DFT results

Calculations on SnSi4C3Ge2 [Imm2] (under biaxial strain of +1% in the (100) plane) with LDA yield an average DOS within approximately ±0.2 eV of the Fermi level of 0.167 states/eV per atom.
With r2SCAN, we obtain for Ni4BGe [P4/mmm] an average DOS within approximately ±0.2 eV of the Fermi level of 0.365 states/eV per atom.
Calculations on ScZnGa [P-62m] with SCAN yield an average DOS within approximately ±0.2 eV of the Fermi level of 0.565 states/eV per atom.
Calculations on Ti4NiRh [P4/mmm] (-1% biaxial strain in the (001) plane) with r2SCAN (remark: doubtful: the average over energy may be far from the value at the Fermi level itself, and can even change the other way) yield an average DOS within approximately ±0.2 eV of the Fermi level of 0.644 states/eV per atom.
Calculations on Au4Nb [I4/mmm] with AM05 yield an average DOS within approximately ±0.2 eV of the Fermi level of 0.481 states/eV per atom.
Calculations on Pt2NbW [Cmmm] with optB86b-vdW+SOC yield an average DOS within approximately ±0.2 eV of the Fermi level of 0.763 states/eV per atom.
With r2SCAN, we obtain for Hf5Se4 [I4/m] (remark: doubtful) an average DOS within approximately ±0.2 eV of the Fermi level of 0.389 states/eV per atom.
Calculations on Al3Ru3NbTi [Pmm2] with WC yield an average DOS within approximately ±0.2 eV of the Fermi level of 0.730 states/eV per atom.
With PBEsol, we obtain for Cu6Ge [R-3m] an average DOS within approximately ±0.2 eV of the Fermi level of 0.289 states/eV per atom.
With r2SCAN, we obtain for Co3Ge2S2 [R-3m] (+2.25% shear strain between [0001] and [1-100]) an average DOS within approximately ±0.2 eV of the Fermi level of 0.305 states/eV per atom, a degree of spin polarisation around EF of 89.87 % and a largest single-site spin moment (m_max) of 0.433 μ_B.
Calculations on PbSnFe [Ima2] (fixed RuSnPb cell) with HSE06 yield an average DOS within approximately ±0.2 eV of the Fermi level of 0.388 states/eV per atom, a degree of spin polarisation around EF of -22.25 % and a largest single-site spin moment (m_max) of 3.001 μ_B.
With MS2, we obtain for PbFe [P6/mmm] an average DOS within approximately ±0.2 eV of the Fermi level of 0.525 states/eV per atom, a degree of spin polarisation around EF of -7.95 % and a largest single-site spin moment (m_max) of 2.435 μ_B.
With HSE06, we obtain for hcp Fe [P63/mmc] (+3.6% shear strain between [11-20] and [1-100]) an average DOS within approximately ±0.2 eV of the Fermi level of 0.823 states/eV per atom, an average Fermi velocity of 5.131 10⁵ m/s, a strain-induced change in total energy of 9.705 meV/atom and a shear stress of 8.413 GPa.
With SOGGA11, we obtain for Hf2CoAl3 [Cmmm] an average DOS within approximately ±0.2 eV of the Fermi level of 0.837 states/eV per atom.
Calculations on Pd4Sr2As3Sb [P-4m2] with HSE06 yield an average DOS within approximately ±0.2 eV of the Fermi level of 0.371 states/eV per atom.
Calculations on Au7Si [Fm-3m] with AM05 yield an average DOS within approximately ±0.2 eV of the Fermi level of 0.293 states/eV per atom.
With LDA, we obtain for NiMgN [P4/mmm] (remark: doubtful: the average over energy may be far from the value at the Fermi level itself, and can even change the other way) an average DOS within approximately ±0.2 eV of the Fermi level of 0.648 states/eV per atom.
With PBEsol, we obtain for Al4N2AsSb [P3m1] an average DOS within approximately ±0.2 eV of the Fermi level of 0.273 states/eV per atom.
With PBEsol, we obtain for VFe8 [I4/mmm] (-0.75% biaxial strain in the (001) plane) (remark: doubtful) an average DOS within approximately ±0.2 eV of the Fermi level of 0.705 states/eV per atom, a degree of spin polarisation around EF of 19.82 %, a largest single-site spin moment (m_max) of 2.158 μ_B, a strain-induced change in total energy of 1.204 meV/atom and an average in-plane normal stress (+ tensile, − compressive) of -2.270 GPa.
Calculations on Ag2Cu3Al5 [Cm] with PBEsol yield an average DOS within approximately ±0.2 eV of the Fermi level of 0.228 states/eV per atom.
With TPSS, we obtain for Ga2Ni2LaMg [P-3m1] (under biaxial strain of +0.8% in the (0001) plane) an average DOS within approximately ±0.2 eV of the Fermi level of 0.627 states/eV per atom.
Calculations on MgSn2Sb2 [R-3m] with PBEsol+SOC yield an average DOS within approximately ±0.2 eV of the Fermi level of 0.296 states/eV per atom.
With PBEsol, we obtain for Pt6CrV [P4/mmm] (under biaxial strain of +0.75% in the (001) plane) an average DOS within approximately ±0.2 eV of the Fermi level of 0.963 states/eV per atom, a degree of spin polarisation around EF of 54.91 %, a largest single-site spin moment (m_max) of 3.017 μ_B, a strain-induced change in total energy of 1.862 meV/atom and an average in-plane normal stress (+ tensile, − compressive) of 2.694 GPa.
Calculations on Zn2Pu [P6/mmm] with r2SCAN yield an average DOS within approximately ±0.2 eV of the Fermi level of 0.616 states/eV per atom, an average Fermi velocity of 3.906 10⁵ m/s, a degree of spin polarisation around EF of 41.11 % and a largest single-site spin moment (m_max) of 5.399 μ_B.